{"formula": "InGaZnO₄ in a low-density amorphous state at 5.53 g/cm³", "case": "O atom (of a hydroxyl; neighbours Zn at 2.12 Å (which has 4 O), In at 2.17 Å (5 O), In at 2.21 Å (6 O); H at 0.986 Å; 0.99 Å from the defect) at interstitial H (charge +1; as a hydroxyl; nearest metals In at 2.5 Å, Zn at 2.6 Å, In at 2.6 Å, Zn at 2.7 Å and Ga at 2.9 Å)", "xc": "HSE06 on r2SCAN geometries", "remark": "such values missed their lab check; a learned potential made the glass; includes a lasting rearrangement of the glass", "¹⁷O NMR quadrupolar coupling parameter C_Q [MHz]": -4.63, "η (EFG)": 0.36}
{"formula": "amorphous indium gallium zinc oxide with an atomic ratio of In:Ga:Zn = 2:1:1", "case": "O atom (bonded to 4 In at 2.10 to 2.28 Å), undefected host, quenched structure no. 4", "xc": "r2SCAN with semicore states", "remark": "such values missed their lab check; a learned potential made the glass", "¹⁷O NMR quadrupolar coupling parameter C_Q [MHz]": 3.71}
{"formula": "amorphous indium gallium zinc oxide with an atomic ratio of In:Ga:Zn = 5:1:3", "case": "O atom (bonded to 2 In and 1 Ga; 2.64 Å from the defect) at an O vacancy holding two H (charge 0; as two H on metals; the missing O was bonded to 2 In and 1 Zn; nearest metals In at 2.1 Å, In at 2.1 Å, Zn at 2.2 Å, In at 3.2 Å and Zn at 3.2 Å)", "xc": "LAK on r2SCAN geometries", "remark": "such values missed their lab check; a learned potential made the glass", "¹⁷O NMR quadrupolar coupling parameter C_Q [MHz]": 5.00}
{"formula": "amorphous indium gallium zinc oxide with an atomic ratio of In:Ga:Zn = 2:2:1", "case": "O atom (bonded to 2 In and 1 Ga at 1.82 to 2.17 Å), undefected host, quenched structure no. 7", "xc": "LAK on r2SCAN geometries", "remark": "such values missed their lab check; a learned potential made the glass", "¹⁷O NMR quadrupolar coupling parameter C_Q [MHz]": 4.26}
{"formula": "amorphous indium gallium zinc oxide with an atomic ratio of In:Ga:Zn = 4:2:3", "case": "O atom (neighbours Zn at 1.89 Å (which has 4 O), Zn at 1.96 Å (4 O), In at 2.05 Å (4 O), In at 2.62 Å (6 O); 1.84 Å from the defect) at an O vacancy (charge +2; the missing O was bonded to 2 In, 1 Ga and 1 Zn; nearest metals Zn at 2.0 Å, In at 2.2 Å, Ga at 2.3 Å, In at 2.6 Å and Zn at 3.1 Å)", "xc": "HSE06 on r2SCAN geometries", "remark": "such values missed their lab check; a learned potential made the glass", "¹⁷O NMR quadrupolar coupling parameter C_Q [MHz]": 3.25, "η (EFG)": 0.69}
{"formula": "amorphous indium gallium zinc oxide with an atomic ratio of In:Ga:Zn = 4:1:1", "case": "O atom (of a hydroxyl; neighbours In at 2.12 Å (which has 5 O), In at 2.21 Å (6 O), Zn at 2.36 Å (5 O); H at 0.984 Å; 0.98 Å from the defect) at interstitial H (charge +1; as a hydroxyl; nearest metals Ga at 2.5 Å, In at 2.5 Å, In at 2.5 Å, Zn at 2.7 Å and In at 3.3 Å)", "xc": "LAK on r2SCAN geometries", "remark": "such values missed their lab check; a learned potential made the glass", "¹⁷O NMR quadrupolar coupling parameter C_Q [MHz]": -5.03, "η (EFG)": 0.53}
{"formula": "amorphous indium gallium zinc oxide with an atomic ratio of In:Ga:Zn = 1:1:2", "case": "O atom (bonded to 1 Ga and 2 Zn at 1.84 to 1.95 Å), undefected host, quenched structure no. 2", "xc": "HSE06 on r2SCAN geometries", "remark": "such values missed their lab check; a learned potential made the glass", "¹⁷O NMR quadrupolar coupling parameter C_Q [MHz]": 3.82}
{"formula": "non-crystalline In-Ga oxide of metal composition In:Ga = 2:1", "case": "O atom (bonded to 3 In; 2.98 Å from the defect) at an O vacancy holding one H (charge -1; as H on metal; the missing O was bonded to 2 In and 1 Ga; nearest metals In at 1.8 Å, In at 2.2 Å, Ga at 2.9 Å, Ga at 3.2 Å and Ga at 3.2 Å)", "xc": "HSE06 on r2SCAN geometries", "remark": "such values missed their lab check; a learned potential made the glass; it may ionize in a larger cell; metals trap two of the electrons, and in HSE06 such forms are almost never as stable as charge +1", "¹⁷O NMR quadrupolar coupling parameter C_Q [MHz]": 3.01}
{"formula": "amorphous indium gallium zinc oxide with an atomic ratio of In:Ga:Zn = 2:1:2", "case": "O atom (bonded to 3 In; 3.43 Å from the defect) at an O vacancy (charge 0; the missing O was bonded to 1 In, 1 Ga and 1 Zn; nearest metals Ga at 1.5 Å, Zn at 1.6 Å, In at 2.2 Å, Zn at 3.3 Å and Zn at 3.4 Å)", "xc": "LAK on r2SCAN geometries", "remark": "such values missed their lab check; a learned potential made the glass", "¹⁷O NMR quadrupolar coupling parameter C_Q [MHz]": 2.23}
{"formula": "amorphous In-Ga-Zn oxide (In:Ga:Zn = 1:3:6)", "case": "O atom (bonded to 1 Ga and 3 Zn; 3.83 Å from the defect) at interstitial H (charge -1; as a hydroxyl; nearest metals Zn at 2.4 Å, Zn at 2.4 Å, Zn at 2.6 Å, Ga at 2.7 Å and Ga at 2.8 Å)", "xc": "LAK on r2SCAN geometries", "remark": "such values missed their lab check; a learned potential made the glass; metals trap two of the electrons, and in HSE06 such forms are almost never as stable as charge +1; includes a lasting rearrangement of the glass", "¹⁷O NMR quadrupolar coupling parameter C_Q [MHz]": 2.19}
{"formula": "non-crystalline Ga-Zn oxide of metal composition Ga:Zn = 2:1", "case": "O atom (neighbours Ga at 1.79 Å (which has 4 O), Ga at 1.98 Å (5 O), Ga at 1.98 Å (5 O); 2.69 Å from the defect) at interstitial H (charge -1; as H on metal; nearest metals Ga at 1.7 Å, Ga at 1.8 Å, Ga at 3.2 Å, Ga at 3.3 Å and Ga at 3.6 Å)", "xc": "HSE06 on r2SCAN geometries", "remark": "such values missed their lab check; a learned potential made the glass; usually not the lowest form at this charge; includes a lasting rearrangement of the glass", "¹⁷O NMR quadrupolar coupling parameter C_Q [MHz]": 5.23, "η (EFG)": 0.74}
{"formula": "amorphous indium gallium zinc oxide with an atomic ratio of In:Ga:Zn = 3:1:1", "case": "O atom (bonded to 2 In and 2 Zn; 2.84 Å from the defect) at an O vacancy (charge 0; the missing O was bonded to 1 In and 2 Ga; nearest metals Ga at 1.6 Å, In at 1.7 Å, Ga at 2.4 Å, Zn at 2.6 Å and In at 3.4 Å)", "xc": "DFT (r2SCAN)", "remark": "such values missed their lab check; a learned potential made the glass", "¹⁷O NMR quadrupolar coupling parameter C_Q [MHz]": 2.84, "η (EFG)": 0.82}
{"formula": "amorphous Ga₂O₃", "case": "O atom (bonded to 4 Ga at 1.85 to 2.15 Å), undefected host, quenched structure no. 2", "xc": "HSE06 on r2SCAN geometries", "remark": "such values missed their lab check; a learned potential made the glass", "¹⁷O NMR quadrupolar coupling parameter C_Q [MHz]": -1.93}
{"formula": "non-crystalline In-Ga oxide of metal composition In:Ga = 1:1", "case": "O atom (bonded to 3 Ga; 2.81 Å from the defect) at interstitial H (charge -1; as a hydroxyl; nearest metals Ga at 2.5 Å, In at 2.7 Å, Ga at 2.8 Å, In at 3.1 Å and Ga at 3.3 Å)", "xc": "DFT (r2SCAN)", "remark": "such values missed their lab check; a learned potential made the glass; it may ionize in a larger cell; metals trap two of the electrons, and in HSE06 such forms are almost never as stable as charge +1; includes a lasting rearrangement of the glass", "¹⁷O NMR quadrupolar coupling parameter C_Q [MHz]": 6.52, "η (EFG)": 0.08}
{"formula": "amorphous indium gallium zinc oxide with an atomic ratio of In:Ga:Zn = 1:3:2", "case": "O atom (bonded to 1 In and 3 Ga; to 3 Ga without the defect; 2.45 Å from the defect) at an O vacancy holding one H (charge -1; as H on metal; the missing O was bonded to 2 In and 1 Ga; nearest metals Ga at 1.8 Å, In at 1.8 Å, In at 2.0 Å, Ga at 3.2 Å and Ga at 3.2 Å)", "xc": "HSE06 on r2SCAN geometries", "remark": "such values missed their lab check; a learned potential made the glass; it may ionize in a larger cell; metals trap two of the electrons, and in HSE06 such forms are almost never as stable as charge +1", "¹⁷O NMR quadrupolar coupling parameter C_Q [MHz]": 3.67}
{"formula": "amorphous In-Ga-Zn oxide (In:Ga:Zn = 1:4:1)", "case": "O atom (bonded to 1 In and 2 Ga; 3.54 Å from the defect) at interstitial H (charge +1; as a hydroxyl; nearest metals Ga at 2.5 Å, Ga at 2.5 Å, Ga at 2.7 Å, Ga at 2.7 Å and Ga at 2.8 Å)", "xc": "HSE06 on r2SCAN geometries", "remark": "such values missed their lab check; a learned potential made the glass", "¹⁷O NMR quadrupolar coupling parameter C_Q [MHz]": 5.82}